Simulation summary

formula; space group; functional; result
La2MgGe6; C2/m; DFT-r2SCAN; "5d orbital population per La atom (occupied states) 2.2; occupied La 5d band centre relative to EF -2.67 eV; 4f orbital population per La atom (occupied states) 0.2; occupied La 4f band centre relative to EF -1.59 eV; 4s orbital population per Ge atom (occupied states) 1.4; occupied Ge 4s band centre relative to EF -8.65 eV"
AcAlMoO6; P312; DFT-r2SCAN; "3p orbital population per Al atom (occupied states) 0.6; centre of gravity of the occupied Al 3p states with respect to the top of the valence band -3.63 eV; 6d orbital population per Ac atom (occupied states) 0.9; centre of gravity of the occupied Ac 6d states with respect to the top of the valence band -2.72 eV; 5f orbital population per Ac atom (occupied states) 0.4; centre of gravity of the occupied Ac 5f states with respect to the top of the valence band -2.04 eV"
SrLa2Zn2Ga2; R-3m; DFT-r2SCAN; "5d orbital population per La atom (occupied states) 2.5; occupied La 5d band centre relative to EF -2.15 eV; 4f orbital population per La atom (occupied states) 0.2; occupied La 4f band centre relative to EF -1.17 eV; 3d orbital population per Zn atom (occupied states) 9.9; occupied Zn 3d band centre relative to EF -7.61 eV"
GdRh5; P6/mmm; DFT-r2SCAN; "5d orbital population per Gd atom (occupied states) 1.9; occupied Gd 5d band centre relative to EF -2.49 eV; 4f orbital population per Gd atom (occupied states) 7.1; occupied Gd 4f band centre relative to EF -4.82 eV; 4d orbital population per Rh atom (occupied states) 8.2; occupied Rh 4d band centre relative to EF -2.58 eV"